First-principles data

| Formula | Symmetry | Case | Functional | Remark | Result |
|---|---|---|---|---|---|
| tetragonal AgGaS2 | - | +0.8% (100) biaxial strain | GGA-PBEsol | - | hole effective mass (harmonic mean over directions) 0.355 m_e; E_strained − E_unstrained 0.501 meV/atom; average in-plane stress (tensile positive) 0.518 GPa |
| manganese tin selenide Mn2SnSe4 | I-42m, tetragonal | - | MVS | doubtful | hole effective mass (harmonic mean over directions) 2.243 m_e |